Calculated properties

Calculations on oxygen at the nitrogen position paired with antisite silicon on the nitrogen sublattice (O_N–Si_N) in beta-trisilicon tetranitride (charge -1, spin 1/2, on the N site with 3 Si at a mean 1.74 Å and the N site with 3 Si at a mean 1.74 Å, about C1 symmetry, nucleus: Si with 3 N at 1.74 to 1.78 Å and 1 Si at 2.19 Å, 4.72 Å from the atom with the most spin) with PBEsol on HSE06 geometries (remark: the isotropic part lacks core polarization) yield an isotropic part of the ²⁹Si hyperfine tensor of -227 MHz and an A_dip(²⁹Si) (A∥ = A_iso + 2A_dip) of -14.4 MHz.

Calculations on Sb on Si's site next to Se on Si's site in diamond cubic Si (space group Fd-3m) (charge 0, spin 1/2, about C3v symmetry, nucleus: Si with 3 Si at 2.33 to 2.34 Å and 1 Se at 2.42 Å, with the most spin, mean of 3 alike) with PBEsol on HSE06 geometries (remark: probably depends on the cell's size; the isotropic part lacks core polarization) yield an isotropic part of the ²⁹Si hyperfine tensor of -13.1 MHz and an A_dip(²⁹Si) (A∥ = A_iso + 2A_dip) of -8.53 MHz.